Simulation summary

crystal, case, functional, remark, O transfer energy from the film into the electrode [eV]
"Pt/o-Hf0.5Zr0.5O2/Pt stack in short circuit ((001)-oriented Pca2_1 film, (110)-oriented metal)", "8 cation planes thick, ordered alloy, fcc Pt strained to fit the film, abrupt single-domain model, polarization counted from cubic fluorite, polarized from bottom to top, with one O moved from the film's outermost layer into the electrode at the bottom interface, one per 79 Å², neutral cell", RPBE on r²SCAN+rVV10 geometries, not checked against measurements; the electrode is strained by up to 5.7%; an electrode reconstructed; the defect is spread over several sites; an unfinished lab check has two electrodes in the wrong order, 2.47
a shorted capacitor of polar (Pca21) Hf0.5Zr0.5O2 (001) between Rh(110) electrodes, "8 cation planes thick, ordered alloy, fcc Rh strained to fit the film, abrupt single-domain model, polarization counted from cubic fluorite, polarized from bottom to top, with one O moved from the film's outermost layer into the electrode at the bottom interface, one per 79 Å², neutral cell", PBEsol on r²SCAN+rVV10 geometries, not checked against measurements; the moved atom left the layer that it was put in; an unfinished lab check has two electrodes in the wrong order, 2.20
short-circuited MoSi2(001)/Hf0.5Zr0.5O2(001)/MoSi2(001) capacitor with a ferroelectric Pca2_1 film and Si-terminated electrodes, "8 cation planes thick, ordered alloy, tetragonal MoSi2 strained to fit the film, abrupt single-domain model, polarization counted from cubic fluorite, polarized from bottom to top, with one O moved from the film's outermost layer into the electrode at the bottom interface, one per 53 Å², neutral cell", spin-polarized r²SCAN+rVV10 on geometries relaxed without spin, not checked against measurements; an unfinished lab check has two electrodes in the wrong order, 3.76
short-circuited CoSi2(001)/Hf0.5Zr0.5O2(001)/CoSi2(001) capacitor with a ferroelectric Pca2_1 film and Co-terminated electrodes, "8 cation planes thick, ordered alloy, fluorite-type CoSi2 strained to fit the film, abrupt single-domain model, polarization counted from cubic fluorite, polarized from bottom to top, with one O moved from the film's outermost layer into the electrode at the bottom interface, one per 53 Å², neutral cell", spin-polarized r²SCAN+rVV10 on geometries relaxed without spin, not checked against measurements; the electrode is strained by up to 5.1%; an unfinished lab check has two electrodes in the wrong order, 2.77